At the r2SCAN+rVV10 on r2SCAN geometries level, mode I cleavage on (210) in ZrN (Fm-3m) (both surfaces Zr–N terminated, initial interplanar distance 1.03 Å at the cleavage plane) (remark: not checked against measurements; r2SCAN probably overstates the clean faces' magnetism) shows a relaxed work of separation (both faces together, in the 1×1 cell) of 5.13 J/m², a rigid work of separation (both faces together, unrelaxed) of 5.76 J/m² and a peak traction (in rigid separation, estimated at r2SCAN's peak opening) of 37.9 GPa.

At the r²SCAN level, an In atom (with a share of the trapped electrons; neighbours O at 2.05, 2.06 and 2.19 Å; nearest metal In at 2.82 Å; 2.88 Å from the defect) at an O vacancy holding one H (charge -1; as H on metal; the missing O was bonded to 3 In; nearest metals In at 1.7 Å, In at 2.0 Å, In at 2.3 Å, In at 2.9 Å and Zn at 3.4 Å) in non-crystalline In-Zn oxide of metal composition In:Zn = 5:1 (remark: a learned potential made the glass; the structure isn't a minimum in HSE06; it may ionize in a larger cell; metals trap two of the electrons, and in HSE06 such forms are almost never as stable as charge +1) shows a gain of s electrons in the atom's sphere (relative to the same atom without the defect) of 0.16.